Computed values

Task: estimate the ωB97M-V//ωB97X-D3(BJ) result for the gas-phase electron-impact dissociative ionization e + BBr2 → BBr⁺ + Br + 2e (remark: not checked against measurements).
Answer: minimum energy thermochemically required for the reaction at 0 K 12.31 eV

Task: estimate the B2GP-PLYP-D3(BJ)//ωB97X-D3(BJ) result for the gas-phase dissociation IrMe(CO) → Ir(CO) + CH3 (remark: not checked against measurements).
Answer: ΔE_diss(0 K) 2.43 eV

Q: What does rev-vdW-DF2//r2SCAN+rVV10 give for the reaction [CHO2]* + Ru(EtCp)2 → EtCp* + [CHO2]Ru(EtCp) (Ru(EtCp)2 = bis(ethylcyclopentadienyl)ruthenium) at a full inhibitor layer of HCOOH (bound by HCOOH + OH* → CHO2* + H2O; 4.1 per nm²), less one molecule per cell, on amorphous SiO2 with 4.1 OH per nm² (1.45 nm² cell) (remark: not checked against measurements; one patch of a glass that a learned potential made; the slab has a lower form)?
A: The E(adsorbed products) − E(separated reactants) is 1.43 eV.

Task: estimate the RPBE//rev-vdW-DF2 result for the reaction Ru(chd)(CO)3* → Ru(chd)(CO)2* + CO* on Ru(10-15) (chd: 1,3-cyclohexadiene) (remark: it probably has a faster way to split).
Answer: forward barrier Ea,fwd, referenced to the adsorbed reactant 0.05 eV and transition-state level on the energy profile, with the gas-phase reactant as zero -1.30 eV

Task: estimate the r2SCAN+rVV10 with HSE06 band edges result for an interstitial Ru atom (Ru_i) in alpha-arsenic telluride (C2/m, monoclinic) (using elemental reference phases for the atomic chemical potentials) (remark: a lower state may be missing; not checked against measurements).
Answer: midgap formation energy 0.69 eV and ground-state defect charge for EF − EV = Eg/2 2 e

Task: estimate the transition-state theory with Eckart tunneling on r2SCAN-D4//ωB97X-D3(BJ) result for the gas-phase reaction Si(CH3)2(N(CH3)2)2 + SiH3OH → Si(CH3)2(OSiH3)(N(CH3)2) + HN(CH3)2 (second reactant: a molecular model of a lone silanol, in its smallest model; surface modeled: silica) (remark: not checked against measurements; part of the path wasn't followed, so the barrier may be higher).
Answer: common logarithm of the high-pressure limiting rate coefficient in cm³ molecule⁻¹ s⁻¹ at 100 °C -21.8, common logarithm of the high-pressure limiting rate coefficient in cm³ molecule⁻¹ s⁻¹ at 200 °C -20.5, common logarithm of the high-pressure limiting rate coefficient in cm³ molecule⁻¹ s⁻¹ at 300 °C -19.7 and common logarithm of the high-pressure limiting rate coefficient in cm³ molecule⁻¹ s⁻¹ at 400 °C -19.1

Q: What does r2SCAN on r2SCAN+rVV10 geometries give for a freestanding ZrO2 membrane with (112) faces and 4 cation layers, derived from the tetragonal P42/nmc polymorph (indexed with a = 3.6 Å, b = 3.6 Å, c = 5.2 Å, no adsorbates) (remark: not checked against measurements; the film left that phase as it relaxed, and what it became depends on the search)?
A: The surface excess energy per unit area relative to the parent crystal, averaged over both sides is 1.421 J m⁻², the energy difference E − Em (m: bulk monoclinic P21/c phase) is 899.8 meV per cation and the abs. face-to-face vacuum-level offset is 0.00 eV.

Q: What does harmonic transition-state theory on rev-vdW-DF2 give for the reaction CH2NH2* → CH2NH* + H* on Ni-terminated δ-Ni2Si(100) (axes b < a < c) (remark: this method missed its lab check on barriers)?
A: The log10(kf/s⁻¹) at 200 °C is 4.1, the log10(kf/s⁻¹) at 300 °C is 5.8, the log10(kf/s⁻¹) at 400 °C is 7.1 and the 300 °C reverse rate constant per site at unit coverages, log10(k/s⁻¹) is 5.8.

Task: estimate the RPBE//r2SCAN+rVV10 result for the reaction Ag* + Cl* + 2 PMe3(g) → Ag vacancy + AgCl(PMe3)2(g) at a top Ag atom (originally bonded to 4 Cl) on AgCl(100) (1.81 nm² cell) (remark: not checked against measurements; the whole slab distorted, so it may not be the real surface).
Answer: overall ΔE per removed atom -0.86 eV

Q: What does r2SCAN-D4/SMD//B3LYP-D4 give for the aqueous cleavage of the Si-O bond of Si(NH2)3-OSiH3 (a cluster model of silicon oxynitride) by HF with H3O⁺ (3 further explicit waters, etchant at 1 mol/L, its parts already together, associative path) (remark: this method missed its lab check; the change with temperature is unreliable; probably overstates the barrier, as another protonated group would leave first)?
A: The log10 k (Eyring, per bond, k in s⁻¹, 80 °C, 1 M preassociated etchant) is -1.8.

Task: estimate the r2SCAN+rVV10 result for rutile TiO2 with 2 Sc for Ti and 1 O vacancy in 8 formula units (lowest arrangement found, (110) film at +2% biaxial strain, space group Imm2, the ideal rutile cell's axes a ≤ b) (remark: not checked against measurements; functionals disagree on whether it's polar; for one orientation of the dopants; undoped rutile TiO2 comes out much too soft; includes local shifts around the defects).
Answer: average polar displacement of Ti along a 0.042 Å, average polar displacement of Ti along b 0.042 Å, mean polar off-centring of titanium along the c axis 0.000 Å and ionic polarization calculated from formal charges 5.4 μC/cm²

Task: estimate the r²SCAN result for diffusion of the W self-interstitial along the coincidence interface of tetragonal WSi2(110) with N-terminated TiN(111) (4:9 heterointerface supercell, azimuthal angle 0.2°, misfit strain of 1.2% and 0.4% accommodated in TiN) (remark: this method missed its lab check; an idealized interface).
Answer: segregation energy of the defect from the WSi2 lattice interior (negative = trapped at the boundary) -8.79 eV